Calculated properties

Task: estimate the DFT (LDA) result for a two-dimensional (2D) nanosheet of Sn2PtSSe5 (biaxially strained in plane by +3%).
Answer: calculated min. direct gap 1.211 eV

Q: What does DFT-PBEsol give for CuPt-ordered InP0.5As0.5 ((0001) biaxial strain, ε = +1%) (remark: doubtful: the gap is so narrow that the bands may be crossed or inverted)?
A: The calculated min. direct gap is 0.039 eV.